First-principles data

DFT-r2SCAN predicts that an In atom (neighbours O at 2.04, 2.11, 2.15, 2.20, 2.27 and 2.56 Å; nearest metal Ga at 2.98 Å; 4.57 Å from the defect) at an O vacancy (charge +1; the missing O was bonded to 3 In; nearest metals In at 2.0 Å, In at 2.2 Å, In at 2.3 Å, Ga at 3.3 Å and Ga at 3.7 Å) in amorphous InGaZnO4 of low density (4.75 g/cm³) (remark: a learned potential made the glass; this form is never the stable one in HSE06) has a s contribution to the local spin moment in the PAW sphere of 0.003 electrons, a p contribution to the atom's net spin in its projector augmented-wave (PAW) sphere of 0.000 electrons and a spin-up minus spin-down d occupation in the atom's PAW sphere of 0.000 electrons.